First-principles data

Task: estimate the PBEsol result for W2RuSe4 (space group P-1).
Answer: transverse speed of sound in a polycrystal 1.961 km/s and elastic Debye temperature 235.3 K

Task: estimate the r²SCAN result for Ca2RuRhO6 (space group C2/m).
Answer: net magnetic moment 0.00 μB/atom